r2SCAN+rVV10//rev-vdW-DF2 gives bixbyite Sc$_{2}$O$_{3}$ (remark: not checked against measurements; counts from a magnetic state of an element, which rev-vdW-DF2 finds nonmagnetic) a harmonic free energy of formation at 200 °C (from solid Sc and O2 gas at 1 bar) of -3.628 eV/atom, a harmonic free energy of formation at 300 °C (from solid Sc and O2 gas at 1 bar) of -3.569 eV/atom and a harmonic free energy of formation at 400 °C (from solid Sc and O2 gas at 1 bar) of -3.511 eV/atom. r2SCAN gives an O atom (bonded to 3 Ga; 1.68 Å from the defect) at an O vacancy (charge +2; the missing O was bonded to 3 Ga; nearest metals Ga at 2.0 Å, Ga at 2.1 Å, Ga at 2.7 Å, Ga at 3.0 Å and Ga at 3.0 Å) in am-Ga$_{2}$O$_{3}$ (remark: not checked against measurements; a learned potential made the glass; without the cell's charged background, about 0.2 eV higher per unit of positive charge; with the core hole its sign may differ) an initial-state O 1s binding-energy shift (relative to its element's mean in the defect-free film) of 0.07 eV and an initial-state O 1s binding-energy shift (relative to the same atom without the defect) of 0.70 eV. HSE06-D3(BJ)//r2SCAN+rVV10 predicts that the reaction butanal → C4H8O(CH3)* (in which the surface's Si-C bond parts, with what it took from the surface in brackets) on methylated amorphous SiO$_{2}$ with 2.8 × 10¹⁴ Si-CH$_{3}$/cm² and 1.4 × 10¹⁴ OH/cm² (SiOCH model) (1.45 nm² cell) (remark: not checked against measurements; one patch of a glass that a learned potential made; the slab may have a lower form) has a reaction energy (from the separated reactants to the adsorbed products) of -1.68 eV. LAK on r2SCAN geometries gives an O atom (bonded to 1 In, 1 Ga and 1 Zn at 1.81 to 2.09 Å) in amorphous InGaZnO$_{4}$ cooled from the melt at 3 K/ps (defect-free, quenched sample 5) (remark: such values missed their lab check; a learned potential made the glass) a quadrupole coupling C_Q of ¹⁷O of 4.66 MHz. transition-state theory on r2SCAN+rVV10 predicts that the reaction N-H* + Hf(NMe2)4 → N-Hf(NMe2)3* + HNMe2 (Hf(NMe2)4 = tetrakis(dimethylamido)hafnium) at a full inhibitor layer of trichloro(propyl)silane (bound by Si(nPr)Cl3 + H* → SiC3H7Cl2* + HCl; 2.6 per nm²) on amorphous Si$_{3}$N$_{4}$ surface with 4.3 NH$_{2}$ nm⁻² and 4.3 NH nm⁻² (1.16 nm² cell, gas at 10 Pa) (remark: not checked against measurements; an unconfirmed saddle; its edge-sharing tetrahedra may be unusually reactive; one patch of a glass that a learned potential made; the slab has a lower form; with estimated vibrations) has a Arrhenius activation energy of the reaction from the adsorbed state (250 °C) of 2.43 eV, a log10 of the prefactor of the reaction from the adsorbed state in s⁻¹ (250 °C) of 8.6, a log10 of the rate constant of the reaction from the adsorbed state in s⁻¹ (250 °C) of -14.8, a log10 of the reverse rate constant in s⁻¹ (250 °C) of 7.9 and a log10 of the reaction probability per collision (250 °C) of -27.4. ωB97M-V//ωB97X-D3(BJ) predicts that dissociative ionization of gaseous InH$_{2}$Br into InH$_{2}$ + Br⁺ + 2 e⁻ by electron impact (remark: not checked against measurements) has a thermochemical threshold energy at 0 K of 15.33 eV. HSE06 predicts that a nearest-neighbor N$_\text{O}$–N$_\text{O}$ pair in m-HfO$_{2}$ (charge +1, spin 1/2, on the O site with 3 Hf at a mean 2.08 Å and the O site with 3 Hf at a mean 2.08 Å, about C1 symmetry, nucleus: Hf with 5 O at 2.09 to 2.17 Å and 2 N at 2.10 to 2.19 Å, 2.1 Å from the atom with the most spin) (remark: the isotropic part lacks core polarization) has a principal ¹⁷⁷Hf hyperfine value (smallest in size) of -7.22 MHz, a principal ¹⁷⁷Hf hyperfine value (middle in size) of -11.6 MHz and a principal ¹⁷⁷Hf hyperfine value (largest in size) of -12.3 MHz. ωB97M-V//PBE0-D3(BJ) predicts that the gas-phase reaction RuHF2 → RuF + HF (remark: not checked against measurements; spin-orbit coupling is treated only roughly) has a reaction enthalpy at 298 K of 172.5 kJ/mol, a Gibbs energy of reaction at 298 K and 1 bar of 137 kJ/mol, a Gibbs energy of reaction at 500 K and 1 bar of 113 kJ/mol and a Gibbs energy of reaction at 700 K and 1 bar of 88 kJ/mol. LC-ωPBE + transition-state theory with a kT/h prefactor gives three-coordinated Si bonded to one Ge, one O and one Si near the interface of HfO$_{2}$/SiO$_{2}$ on Si$_{0.75}$Ge$_{0.25}$(001) biaxially strained to Si (0.6 Å into the Si0.75Ge0.25 from interface 1, the upper (001) face of Si0.75Ge0.25 against SiO2, total charge 0, reaction: Si• + H2 → Si-H + H) (remark: one path at one site in one model; the released atom ends up bonded, not free; the same calculation in HSE06 missed its lab check) a log10 of the zero-point-corrected forward rate per second (at 125 °C) of -0.3, a log10 of the zero-point-corrected forward rate per second (at 400 °C) of 5.3, a log10 of the zero-point-corrected reverse rate per second (at 125 °C) of 0.6 and a log10 of the zero-point-corrected reverse rate per second (at 400 °C) of 5.9. PBEsol predicts that O$_\text{i}$ diffusion in rock salt TaC (path: the lowest for long-range travel) (remark: not checked against measurements) has a lowest principal value of the saddle's elastic dipole less the ground state's orientation average (positive if it expands the crystal) of -3.9 eV, a middle principal value of the saddle's elastic dipole less the ground state's orientation average (positive if it expands the crystal) of -0.3 eV and a highest principal value of the saddle's elastic dipole less the ground state's orientation average (positive if it expands the crystal) of -0.3 eV. HSE06 on r2SCAN+rVV10 geometries predicts that the polar Pca2₁ phase of HfO$_{2}$ with 6.25 cat.% Ce ((111) film at -3% biaxial strain, one quasi-random Hf30Ce2O64 cell, uniform polarization reversal with oxygen crossing the cation planes, through Pbcm) (remark: not checked against measurements) has a switching barrier of 158.1 meV per formula unit. LAK with a full core hole on r2SCAN geometries predicts that an O atom (neighbours Ga at 1.83 Å (which has 4 O), Zn at 1.95 Å (4 O), Zn at 1.95 Å (4 O)) in a-In–Ga–Zn–O with cation ratio In:Ga:Zn = 1:3:6 (defect-free, quenched sample 3, 1 eV broadening, energy scale calibrated to ZnO's measured peak) (remark: not checked against measurements; a learned potential made the glass) has a peak cross-section of the O K-edge absorption (1st of 2 peaks) of 1.05 Mb and a peak cross-section of the O K-edge absorption (2nd of 2 peaks) of 0.47 Mb. HSE06 predicts that a nearest-neighbor V$_\text{C}$–P$_\text{C}$ pair in 4H-SiC (4H polytype, charge +2, spin 1/2, on the quasi-cubic site of C and the quasi-cubic site of C, about C1 symmetry, nucleus: Si with 3 C at 1.84 to 1.88 Å, 3.23 Å from the atom with the most spin) (remark: the isotropic part lacks core polarization) has a principal ²⁹Si hyperfine value (smallest in size) of -70.6 MHz, a principal ²⁹Si hyperfine value (middle in size) of -72.6 MHz and a principal ²⁹Si hyperfine value (largest in size) of -133 MHz. r2SCAN+rVV10 predicts that a free-standing (100) slab of antipolar orthorhombic (Pbca) Hf$_{0.5}$Zr$_{0.5}$O$_{2}$ with 6 cation layers (indexed on a 10.0 × 5.2 × 5.1 Å cell, Hf and Zr in alternate planes, in-plane lattice relaxed, with areas as cut, bare) (remark: not checked against measurements) has a spacing between cation layers 1 and 2 (counted from the surface, mean of both faces) of 2.255 Å, a spacing between cation layers 2 and 3 (counted from the surface, mean of both faces) of 2.700 Å and a spacing between cation layers 3 and 4 (counted from the surface, mean of both faces) of 2.303 Å. optB88-vdW//rev-vdW-DF2 gives scission of surface-bound Co(C$_{2}$H$_{5}$)Cl into surface-bound CoCl and C$_{2}$H$_{5}$ on Co(0001) (remark: the same calculation in rev-vdW-DF2 missed its lab check) an activation barrier from the adsorbed reactant of 0.50 eV. HISS predicts that V_O near the a-Al$_{2}$O$_{3}$/a-SiO$_{2}$ interface (3.0 Å into the amorphous SiO2 from interface 2, at a site bonded to 2 Si) (remark: one site in one model; not converged with the cell's size; the same calculation in HSE06 missed its lab check) has an effective correlation energy U (charge +1) of 0.04 eV. binary-encounter-Bethe (BEB) theory on Hartree-Fock orbitals with an ωB97M-V threshold gives gaseous Ir(CO)(NO) (name: carbonyl(nitrosyl)iridium) (remark: not checked against measurements; its ionization threshold is unsure; Hartree-Fock's electronic state may differ from DFT's) an electron-impact ionization rate coefficient (Maxwellian electrons, kT = 2 eV) of 4.3e-16 m³/s, an electron-impact ionization rate coefficient (Maxwellian electrons, kT = 3 eV) of 3e-15 m³/s, an electron-impact ionization rate coefficient (Maxwellian electrons, kT = 5 eV) of 1.7e-14 m³/s and an electron-impact ionization rate coefficient (Maxwellian electrons, kT = 10 eV) of 7.9e-14 m³/s. HSE06 on r2SCAN geometries predicts that a Ga atom (bonded to 4 O; 3.57 Å from the defect) at an O vacancy (charge 0; the missing O was bonded to 1 Ga and 2 Zn; nearest metals Ga at 1.5 Å, Zn at 1.6 Å, Zn at 2.0 Å, Ga at 3.1 Å and Zn at 3.6 Å) in amorphous GaZnO_x (Ga/Zn = 1/2) (remark: such values missed their lab check; a learned potential made the glass) has a quadrupole coupling C_Q of ⁷¹Ga of 12.7 MHz. rev-vdW-DF2 gives the reaction Mo(N(CH3)2)* → Mo(CH3NCH2)* + H* on Si-terminated hexagonal MoSi2(10-11) (remark: this method puts whole depositions too far uphill) a reaction energy (each species adsorbed separately) of 0.17 eV. optB88-vdW//rev-vdW-DF2 gives the reaction CH$_{3}$NC(CH$_{3}$)NCH$_{2}$* → CH$_{3}$NC(CH$_{3}$)NCH* + H* on Ru/Si-terminated CsCl-type RuSi(110) (remark: the same calculation in rev-vdW-DF2 missed its lab check) an activation barrier from the adsorbed reactant of 0.94 eV and an energy of the transition state relative to the gas-phase reactant of -1.51 eV. PBE0-D3(BJ)//ωB97X-D3(BJ) predicts that dissociative ionization of gaseous CoBr$_{3}$ into CoBr$_{2}$ + Br⁺ + 2 e⁻ by electron impact (remark: not checked against measurements) has a thermochemical threshold energy at 0 K of 13.23 eV. PBE0-D3(BJ)//ωB97X-D3(BJ) gives the gas-phase dissociative electron attachment e⁻ + GeCl2(NMe3) → GeCl(NMe3) + Cl⁻ (remark: not checked against measurements) a thermochemical threshold energy at 0 K of 0.62 eV. transition-state theory on rev-vdW-DF2//r2SCAN+rVV10 (no better than guessing on published processes) gives the initial uptake of dichlorobis(cyclopentadienyl)hafnium with no inhibitor on pair of bare Cu(111) and, as its reference, amorphous TiO$_{2}$ with 4.1 OH/nm² (precursor at 10 Pa) (remark: this method missed its lab check on sticking probabilities; first steps on ideal surfaces, not a film's selectivity; one patch of a glass that a learned potential made; the limits are for a further step that takes 1 s or no time; this approach missed its lab check on selectivity; uptake on Cu(111) may be too high; uptake on TiO2 may be too high) a lower limit of log10 of the uptake rate on Cu(111) over that on TiO2 (150 °C) of -10.2, a lower limit of log10 of the uptake rate on Cu(111) over that on TiO2 (250 °C) of -10.7, a lower limit of log10 of the uptake rate on Cu(111) over that on TiO2 (350 °C) of -9.8, a upper limit of log10 of the uptake rate on Cu(111) over that on TiO2 (150 °C) of -2.2, a upper limit of log10 of the uptake rate on Cu(111) over that on TiO2 (250 °C) of -1.6 and a upper limit of log10 of the uptake rate on Cu(111) over that on TiO2 (350 °C) of -1.1. ωB97M-V//ωB97X-D3(BJ) predicts that the gas-phase dissociative electron attachment e⁻ + RuF3(OH) → RuF2(OH) + F⁻ (remark: not checked against measurements; a ground state's spin is unsure) has a thermochemical threshold energy at 0 K of -0.03 eV.